Simulation summary

crystal; theory; transition-state Mo–Br bond length for the bond being broken [Å]; absolute value of the transition-state imaginary frequency, frozen slab [cm^-1]; net Bader charge of the adsorbate at the transition state [e]; ZPE correction to the forward barrier [eV]
the reaction MoBr3* → MoBr2* + Br* on Si-terminated tetragonal MoSi2(112); rev-vdW-DF2; 2.92; 29; -1.16; -0.01